DFT results

We ran HSE06 on AcScTeO6 (P312) and found that its lowest optical phonon at the zone centre (negative if imaginary) is 100.6 cm⁻¹.
When Sc$_2$Ge (scandium germanide) (P6$_3$/mmc, hexagonal) is calculated with r2SCAN, the lowest optical phonon at the zone centre (negative if imaginary) is 119.7 cm⁻¹.